CCl₃ + CH₃ dissociation channel of the isolated CH₃CCl₃ molecule, parent molecule: 1,1,1-trichloroethane by CCSD(T)//ωB97X-D3(BJ) (remark: not checked against measurements) => bond dissociation energy (BDE) at 0 K 3.68 eV
hydrogen-covered 2×1 germanium (001) surface, band of the antisymmetric Ge-H stretch of GeH2 bonded to two Ge (2 modes per cell) at the reacting site before the step H* + H* → H2(g) (with both atoms from the first of two neighbouring top atoms that aren't dimerised (GeH-H and GeH-H); each site atom also has an outer H), simulation cell of 2.6 nm² by PBEsol => mean harmonic wavenumber weighted by IR intensity 2032 cm-1
an interstitial H2 molecule in amorphous Ga2O3 by HSE06 (relaxed in HSE06) (remark: a learned potential made the glass; not checked against measurements) => scatter (one standard deviation) among sites beside voids of the lowest single-step reaction barrier from H₂ to one H on a metal atom and an OH group in charge state 0 0.34 eV, standard deviation across sites next to voids of the minimum single-jump diffusion barrier of H₂ (q = 0) 0.23 eV
Hf interstitial near the m-HfO₂(001)/a-SiO₂ interface, on the a-SiO₂ side, 1.1 Å from interface 2, bonds to O: 5 at charge +4, 6 at charge -2 by HISS (remark: one site in one model; includes a wider rearrangement of the stack; the defect moves or rebonds away from this site; the same calculation in HSE06 missed its lab check) => thermodynamic transition level ε(+2/0) referenced to the valence band maximum of monoclinic HfO₂ 4.83 eV, thermodynamic transition level ε(0/-2) referenced to the valence band maximum of monoclinic HfO₂ 6.38 eV
amorphous In-Ga-Zn oxide (In:Ga:Zn = 5:1:6), O atom (bonded to 1 In and 3 Zn at 1.95 to 2.19 Å), defect-free, quenched sample 4 by r2SCAN (remark: such values missed their lab check; a learned potential made the glass) => ¹⁷O NMR quadrupolar coupling parameter C_Q -1.83 MHz, electric-field-gradient (EFG) asymmetry η 0.78
Ga1 In1 O4 Zn1 in #10, magnesium–fluorine complex (Mg(Zn)–Fᵢ), Ga and Zn ordered in rows, charge -1, atom: Mg with 1 F at 1.91 Å and 5 O at 2.01 to 2.21 Å, part of the defect by HSE06 ΔSCF on r2SCAN geometries (remark: such values missed their lab check, which had only other elements; the frozen core may make Mg's shifts 10 to 20% too large) => Mg 2p core-level binding energy shift relative to substitutional Mg on the Zn site in charge state 0 -0.41 eV
YPtAl in Pnma, r2SCAN structure, axes b < a < c by PBEsol => ballistic-limit conductance per cross-sectional area, current crossing the (111) plane 0.424 ×10¹⁵ S/m²
w-GaN:Gd with Gd at 41.7% of cation sites, 0 GPa, Ga₂₈Gd₂₀N₄₈ quasirandom supercell, single configuration by r2SCAN+rVV10 => average effective coordination number of Ga 3.9, mean interatomic distance from Ga to its bonded neighbors 1.982 Å, average effective coordination number of Gd 4.0, mean interatomic distance from Gd to its bonded neighbors 2.266 Å, average effective coordination number of N 3.5, mean interatomic distance from N to its bonded neighbors 2.050 Å
A15 Nb₃Si in #223, relaxed using the r2SCAN functional by r2SCAN (remark: the lattice has imaginary phonons at 295 K in one or more functionals) => ballistic-limit conductance per cross-sectional area, current crossing the (001) plane 0.749 ×10¹⁵ S/m², ballistic-limit conductance per cross-sectional area, current crossing the (110) plane 0.804 ×10¹⁵ S/m², ballistic-limit conductance per cross-sectional area, current crossing the (111) plane 0.824 ×10¹⁵ S/m²
bare (111) face of copper, reaction HfI4 → HfI3* + I* at a full inhibitor layer of butanethiol (bound by BuSH → C4H9S* + ½ H2; 6.1 per nm²), less one molecule per cell,, supercell area 1.48 nm², p_gas = 10 Pa by transition-state theory on optB88-vdW//r2SCAN+rVV10 (remark: not checked against measurements; from a constrained structure, not a true saddle; includes a rearrangement of the surface; the inhibitors move aside, over an unknown barrier; the top may be a constrained point on the way into the layer; with estimated vibrations) => lg(k/s⁻¹) for the reaction starting from the adsorbed state, 250 °C -0.4
amorphous In-Ga-Zn-O (In:Ga:Zn = 1:1:2), O atom (bonded to 1 In, 1 Ga and 2 Zn; 3.90 Å from the defect) at an O vacancy holding one H (charge -1; as H on metal; the missing O was bonded to 1 Ga and 2 Zn; nearest metals Zn at 1.6 Å, Zn at 1.9 Å, Ga at 2.0 Å, Zn at 2.9 Å and Ga at 3.3 Å) by r2SCAN (remark: such values missed their lab check; a learned potential made the glass; it may ionize in a larger cell; metals trap two of the electrons, and in HSE06 such forms are almost never as stable as charge +1) => ¹⁷O NMR quadrupolar coupling parameter C_Q 2.78 MHz, electric-field-gradient (EFG) asymmetry η 0.11
F_O in amorphous In-Ga-Zn-O (In:Ga:Zn = 2:1:3), total charge +1, fluoride configuration, first shell of F: 3 In at 2.15, 2.19 and 2.43 Å by r2SCAN (remark: a learned potential made the glass) => highest harmonic vibrational frequency of the defect atoms (host fixed) 453 cm-1, Bader partial charge on that fluorine -0.81 e
Mo monomer on Ta(110) with a quarter of the first-layer atoms replaced by Zn by transition-state theory on PBEsol with r2SCAN+rVV10's prefactor (remark: not checked against measurements; the added element's arrangement is assumed; the prefactor is assumed, and may be tenfold off) => rate per path of the adatom exchange mechanism with a surface-layer atom at 25 °C 7.4e-05 s⁻¹, rate per path of the adatom exchange mechanism with a surface-layer atom at 100 °C 0.19 s⁻¹, rate per path of the adatom exchange mechanism with a surface-layer atom at 250 °C 1500 s⁻¹, rate per path of the adatom exchange mechanism with a surface-layer atom at 400 °C 210000 s⁻¹
a-WO₃ surface (4.1 OH nm⁻²) representing the native oxide of tungsten, reaction Ru(cymene)(chd) → C16H21Ru* + H* (by C-H scission; Ru(cymene)(chd) = (1,3-cyclohexadiene)(p-cymene)ruthenium), supercell area 1.46 nm², p_gas = 10 Pa by transition-state theory on rev-vdW-DF2//r2SCAN+rVV10 (remark: this method missed its lab check on sticking probabilities; a lower path may exist; an electron probably moves on adsorption; one patch of a glass that a learned potential made; the adsorbed molecule is an ion; the product can fall back, so it assumes a further step that takes 1 s; with estimated vibrations) => base-10 logarithm of the per-site net rate in s⁻¹ at 150 °C, assuming no competing reactions -19.0, base-10 logarithm of the per-site net rate in s⁻¹ at 250 °C, assuming no competing reactions -18.4, base-10 logarithm of the per-site net rate in s⁻¹ at 350 °C, assuming no competing reactions -18.0, base-10 logarithm of the per-site net rate in s⁻¹ at 450 °C, assuming no competing reactions -17.7
amorphous Ga-Zn oxide (Ga:Zn = 1:5), Zn atom (neighbours O at 1.87, 1.91 and 2.00 Å; nearest metal Zn at 2.87 Å; 4.93 Å from the defect) at an O vacancy holding one H (charge 0; as H on metal; the missing O was bonded to 4 Zn; nearest metals Zn at 1.8 Å, Zn at 1.8 Å, Zn at 2.2 Å, Zn at 2.7 Å and Zn at 3.3 Å) by LAK on r2SCAN geometries (remark: a learned potential made the glass; it may ionize in a larger cell; this form is never the stable one in HSE06) => N_s↑ − N_s↓ in the atom's PAW sphere 0.003 electrons, p-projected spin density integrated over the atomic PAW sphere 0.001 electrons, on-site d spin population (PAW sphere) 0.001 electrons
α-quartz GeO₂, tungsten interstitial defect (Wᵢ) by HSE06 (remark: the guest may have taken a host atom's site; this charge state isn't settled) => minimum W–O interatomic distance in charge state +6 1.74 Å
2-atom Mo cluster on bare bixbyite In2O3(111), putative global minimum, including any reaction with the surface by r2SCAN+rVV10 (remark: it reacts with the surface, and a lower structure may well be missing) => smallest Mo-Mo separation within the cluster 2.94 Å, d_min to surface O 1.69 Å, cluster net charge from Bader analysis 3.05 e, Hirshfeld-partitioned net spin moment on the supported cluster 1.0 μ_B, adhesion energy from a single-point free-cluster reference at the supported geometry (positive if bound) 7.95 eV
4H-SiC(0001), with one H on each top Si atom, reaction Si-H* + Hf(NMe2)4 → Si-Hf(NMe2)3* + HNMe2 (Hf(NMe2)4 = tetrakis(dimethylamido)hafnium), 0.98 nm² cell, gas at 10 Pa by transition-state theory on rev-vdW-DF2//r2SCAN+rVV10 (remark: this method missed its lab check on sticking probabilities; from a constrained structure, not a true saddle; on the hexagonally stacked one of this polytype's two terraces; with estimated vibrations) => Arrhenius activation energy of the reaction from the adsorbed state at 250 °C 0.96 eV, lg(k/s⁻¹) for the reaction starting from the adsorbed state, 250 °C 0.7, log10 of the reaction probability at 250 °C -14.0
adsorbate-free Mo (110) facet, C atom (in C2H6N; bonded to 3 H and N; one of 4 alike) of reacted Sn(NMe2)4 (split into C4H12N2Sn (on Mo) and 2 × C2H6N (on Mo)), coverage 0.89 × 10¹⁴ cm⁻² by RPBE ΔSCF on r2SCAN+rVV10 geometries (remark: its lab check passed, but had no case like this; other products may be lower) => C 1s core-level binding energy (CLBE, Fermi-level reference, aligned to one measured peak) 285.39 eV
non-defect O atom near the interface of a-InGaZn₄O₇ with an a-HfO₂ overlayer, 6.7 Å into the amorphous InGaZn4O7 from interface 1, total charge +1, reaction: O-H → H on another O, sought towards the channel's middle by r2SCAN + harmonic transition-state theory (remark: one path at one site in one model; only H's modes are counted, with one too many at the saddle; no tunnelling; not checked against measurements) => hydrogen-to-deuterium isotope effect on the backward reaction rate at 125 °C 2.1, hydrogen-to-deuterium isotope effect on the backward reaction rate at 400 °C 1.4
elementary step H₂O* → OH* + H* on O-covered Ru(0001) with 11.8 preadsorbed O atoms per nm², A = 1.02 nm² by r2SCAN+rVV10//rev-vdW-DF2 (remark: the same calculation in rev-vdW-DF2 missed its lab check on clean surfaces' barriers) => reverse barrier referenced to the products adsorbed separately 0.62 eV, transition-state energy referenced to the vapour-phase reactant 0.31 eV, ΔΔE_TS (covered − clean, each vs. gas phase) 0.18 eV
SiO2 on 4H-SiC(11-20), Si atom (bonded to 4 C at 1.70 to 1.89 Å; bonded to the added C; 5.0 Å into the 4H-SiC from the interface) at interstitial C (charge -2; 6.5 Å into the 4H-SiC from the interface) in a stack by r2SCAN ΔSCF on HSE06 geometries (remark: atoms' shifts narrowly missed their lab check; one small model of the interface; the frozen core made Si's shifts 12% too large in test molecules) => Si 2p BE shift (reference: mean peak position inside defect-free 4H-SiC) -2.05 eV
gaseous SiF3(OCH2CF3) by PBE0-D3(BJ) => d(Si-F), centre to ligand 1.565 Å, d(Si-O), centre to ligand 1.606 Å, IAO charge on the central Si 2.08 e, q_Bader(Si), central atom 3.33 e
c-Si, sulfur substitutional (S(Si)), charge +1, spin 1/2, about C3v symmetry, nucleus: Si with 4 Si at 2.36 to 2.37 Å, 8.06 Å from the atom with the most spin, mean of 3 alike by DD-PBE0 on HSE06 geometries => spin density integrated over the atom's Voronoi cell 0.005 electrons